Computed values

Randomly distributed Si vacancies in RuSi (space group Pm3̄m) (2.8 per 100 lattice sites, or 6% of the Si sites, atoms at rest, averaged over directions) was studied in r²SCAN + Kubo-Greenwood on PBEsol geometries (remark: not checked against measurements; the extrapolation to zero broadening is over 20% unsure; may be somewhat high, as the method gives the perfect crystal a resistivity too), where its ρ0 equals 10.4 μΩ cm and its residual resistivity per unit defect concentration equals 3.7 μΩ cm per % of sites.
N atoms randomly occupying interstitial sites in Cu (space group Fm3̄m) (2.9 per 100 lattice sites, atoms at rest, averaged over directions) was studied in r²SCAN + Kubo-Greenwood on PBEsol geometries (remark: not checked against measurements), where its ρ0 equals 26.5 μΩ cm and its residual resistivity per unit defect concentration equals 9.2 μΩ cm per % of sites.
Within LDA + Kubo-Greenwood on PBEsol geometries, randomly placed interstitial O atoms in RuAl (space group Pm-3m) (6.1 per 100 lattice sites, atoms at rest, averaged over directions) (remark: not checked against measurements) is found to have a ρ0 of 43.4 μΩ cm and a residual resistivity per unit defect concentration of 7.1 μΩ cm per % of sites.
Randomly placed interstitial C atoms in WSi2 (space group I4/mmm) (3.2 per 100 lattice sites, atoms at rest, averaged over directions) was studied in PBEsol + Kubo-Greenwood (remark: not checked against measurements; the extrapolation to zero broadening is over 20% unsure; the cells have too few levels near the Fermi level for a sure extrapolation; the host has few or slow carriers, so it may be off severalfold; the interstitials may not be on their most stable site; another site could change it twofold or more), where its ρ0 equals 108 μΩ cm and its residual resistivity per unit defect concentration equals 34 μΩ cm per % of sites.
Within LDA + Kubo-Greenwood on PBEsol geometries, C atoms randomly occupying interstitial sites in NiAl (space group Pm3̄m) (11.8 per 100 lattice sites, begun on the site that a DFT search chose, atoms at rest, averaged over directions) (remark: not checked against measurements; the interstitials may not be on their most stable site; another site could change it twofold or more; many interstitials left their starting site; the lattice partly rebuilt itself on relaxing; a cell changed shape, which a film might not allow; not fully relaxed) is found to have a ρ0 of 134 μΩ cm and a residual resistivity per unit defect concentration of 11 μΩ cm per % of sites.
Randomly placed Mo atoms on Al sites in Mo3Al (space group Pm-3n) (12.0 per 100 lattice sites, or 48% of the Al sites, atoms at rest, averaged over directions) was studied in PBEsol + Kubo-Greenwood (remark: not checked against measurements), where its ρ0 equals 79.4 μΩ cm and its residual resistivity per unit defect concentration equals 6.6 μΩ cm per % of sites.
Within PBEsol + Kubo-Greenwood, randomly distributed O_C substitutional defects in TaC (space group Fm3̄m) (12.0 per 100 lattice sites, or 24% of the C sites, atoms at rest, averaged over directions) (remark: not checked against measurements) is found to have a ρ0 of 80.7 μΩ cm and a residual resistivity per unit defect concentration of 6.7 μΩ cm per % of sites.
Randomly distributed Zr_Al substitutional defects in Al₃Zr (space group Pm3̄m) (5.8 per 100 lattice sites, or 8% of the Al sites, atoms at rest, averaged over directions) was studied in PBEsol + Kubo-Greenwood (remark: not checked against measurements), where its ρ0 equals 99.9 μΩ cm and its residual resistivity per unit defect concentration equals 17 μΩ cm per % of sites.
Within r²SCAN + Kubo-Greenwood on PBEsol geometries, Ir₆₅O₃₅ in amorphous form (melt-quenched, atoms at rest) (remark: this method missed its lab check on glasses; its elements have begun to separate, so it may depend on the cell's size; a learned potential made the glass) is found to have a zero-temperature resistivity of 169 μΩ cm.
Within PBEsol + Kubo-Greenwood, C atoms randomly occupying interstitial sites in TiSi₂ (space group Fddd) (6.2 per 100 lattice sites, atoms at rest, averaged over directions) (remark: not checked against measurements; a cell changed shape, which a film might not allow) is found to have a ρ0 of 128 μΩ cm and a residual resistivity per unit defect concentration of 21 μΩ cm per % of sites.
C atoms randomly occupying interstitial sites in Ta (space group Im3̄m) (3.0 per 100 lattice sites, atoms at rest, averaged over directions) was studied in LDA + Kubo-Greenwood on PBEsol geometries (remark: not checked against measurements), where its ρ0 equals 15.1 μΩ cm and its residual resistivity per unit defect concentration equals 5.0 μΩ cm per % of sites.
Within r²SCAN + Kubo-Greenwood on PBEsol geometries, randomly distributed P_Ru substitutional defects in Ru (space group P6₃/mmc) (3.1 per 100 lattice sites, atoms at rest, averaged over directions) (remark: not checked against measurements) is found to have a ρ0 of 25.6 μΩ cm and a residual resistivity per unit defect concentration of 8.2 μΩ cm per % of sites.